MgAu$_{2}$Ga (space group P6$_{3}$/mmc) | r2SCAN | ρ$_{a}$(300 K) 6.7 micro-ohm cm | c-axis resistivity at 300 K 19 micro-ohm cm
CaAu$_{2}$Si$_{2}$ (space group I4/mmm) | PBEsol + spin-orbit coupling | ρ$_{a}$(300 K) 17 micro-ohm cm | c-axis resistivity at 300 K 12 micro-ohm cm
ScPdPt$_{2}$ (space group P4/mmm) | r2SCAN | ρ$_{a}$(300 K) 15 micro-ohm cm | c-axis resistivity at 300 K 18 micro-ohm cm
YPdIn (space group P-62m) | r2SCAN | ρ$_{a}$(300 K) 78 micro-ohm cm | c-axis resistivity at 300 K 30 micro-ohm cm